{"compound": "isolated slab with 12 metal-atom layers built from bulk P21/c HfO2 in the (011) orientation", "system": "zero adsorbate coverage", "method": "r2SCAN+rVV10", "remark": "not checked against measurements", "mean Bader charge of the cations in cation layer 1, counted inward from the surface and averaged over the two faces [e]": 2.58, "mean Bader charge of the cations in cation layer 2, counted inward from the surface and averaged over the two faces [e]": 2.64, "mean Bader charge of the cations in cation layer 3, counted inward from the surface and averaged over the two faces [e]": 2.65, "mean Bader charge of the cations in cation layer 4, counted inward from the surface and averaged over the two faces [e]": 2.65, "mean Bader charge of the cations in cation layer 5, counted inward from the surface and averaged over the two faces [e]": 2.65, "mean Bader charge of the cations in cation layer 6, counted inward from the surface and averaged over the two faces [e]": 2.65}